Computed values

Q: What does DFT-PBEsol give for intermetallic SrPd2Ga3 in P6/mmm?
A: The formation energy is -0.6 eV/atom.

Q: What does DFT (LDA) give for ordered Cs0.5K0.5Br in Fm-3m?
A: The formation energy is -2.0 eV/atom.

Task: estimate the PET-OMat-S (machine-learned potential) result for intermetallic Pd5PtCu2 in I4/mmm.
Answer: formation energy -0.1 eV/atom

Task: estimate the SCAN result for Li5PS in P4/mmm (remark: doubtful: the cell isn't fully relaxed).
Answer: formation energy -1.1 eV/atom

Q: What does BEEF-vdW give for CdPt3O6 (cadmium platinum oxide) in Cmmm (remark: doubtful: it includes the strain energy of another functional's geometry)?
A: The formation energy is -0.7 eV/atom.

Task: estimate the BEEF-vdW result for ordered Sn0.4Si0.1Ge0.5 in Cm.
Answer: formation energy 0.1 eV/atom

Q: What does DFT-PBEsol give for Ti3MoC3N in Amm2?
A: The formation energy is -1.0 eV/atom.

Q: What does DFT-PBEsol give for intermetallic TiCu7 in Fm-3m?
A: The formation energy is 0.1 eV/atom.

Task: estimate the DFT-r2SCAN result for SnSiGe4N8 in Pm (remark: doubtful: two programs disagree under PBEsol).
Answer: formation energy -0.2 eV/atom

Task: estimate the DFT (LDA) result for ordered Sn2.5Si0.5Pb2 in R3m.
Answer: formation energy 0.2 eV/atom

Q: What does MACE-MPA-0 (machine-learned potential) give for intermetallic Ca3Zn in P-6m2?
A: The formation energy is 0.0 eV/atom.

Q: What does DFT (LDA) give for MgAl2Te4 (magnesium aluminum telluride) in P-42m?
A: The formation energy is -0.5 eV/atom.

Task: estimate the DFT-HSE06 result for intermetallic FeCo2Pb in Fm-3m.
Answer: formation energy 0.1 eV/atom

Q: What does DFT (LDA) give for Cs2NaRhCl6 (cesium sodium rhodium chloride) in Fm-3m?
A: The formation energy is -1.7 eV/atom.

Task: estimate the optB88-vdW result for KNa2CaH5 (potassium sodium calcium hydride) in Immm (remark: doubtful: it includes the strain energy of another functional's geometry).
Answer: formation energy -0.4 eV/atom

Q: What does DFT-PBEsol give for Ga6N2Sb3As in P1?
A: The formation energy is -0.1 eV/atom.

Task: estimate the BLYP result for BaSrZnTeO6 in Cm (remark: doubtful: it includes the strain energy of another functional's geometry).
Answer: formation energy -1.9 eV/atom

Q: What does MACE-MPA-0 (machine-learned potential) give for intermetallic WIrTiAl in F-43m?
A: The formation energy is -0.2 eV/atom.

Q: What does r²SCAN+rVV10 give for Mo3S2SeTe3 in Cm (remark: doubtful: it includes the strain energy of another functional's geometry)?
A: The formation energy is -0.6 eV/atom.

Task: estimate the DFT (LDA) result for intermetallic ZrPtZn2 in F-43m.
Answer: formation energy -0.6 eV/atom

Task: estimate the DFT-PBEsol result for intermetallic MoCr8 in I4/mmm.
Answer: formation energy 0.0 eV/atom

Q: What does PET-OMAD-S (machine-learned potential) give for intermetallic ScRhCuZn in F-43m?
A: The formation energy is -0.5 eV/atom.

Task: estimate the PET-MAD-S 1.6 (machine-learned potential) result for GeSSe in Cc.
Answer: formation energy -0.4 eV/atom

Task: estimate the DFT-PBEsol result for LiAgSe in P63/mmc.
Answer: formation energy -0.5 eV/atom

Q: What does SOGGA give for intermetallic Fe6Co3Ni in Amm2?
A: The formation energy is 0.0 eV/atom.

Q: What does PET-OMat-S (machine-learned potential) give for Mg2Cd2SeS3 in Pmm2?
A: The formation energy is -0.9 eV/atom.

Q: What does DFT (LDA) give for KScMnCl6 (potassium scandium manganese chloride) in P312 (remark: doubtful: it includes the strain energy of another functional's geometry)?
A: The formation energy is -2.0 eV/atom.

Task: estimate the LAK result for Nb2TiSiC4 in P3m1 (remark: doubtful: it includes the strain energy of another functional's geometry).
Answer: formation energy -0.1 eV/atom

Task: estimate the LAK result for CaMoAsO6 in P312 (remark: doubtful: it includes the strain energy of another functional's geometry).
Answer: formation energy -2.2 eV/atom

Task: estimate the optB88-vdW result for LaRu2Si2N in I4/mmm.
Answer: formation energy -0.9 eV/atom

Task: estimate the TM result for BeCdSeTe in Cc.
Answer: formation energy -0.5 eV/atom

Q: What does r²SCAN+D3(BJ)+SOC give for Cu2SiSe3 in Imm2?
A: The formation energy is -0.3 eV/atom.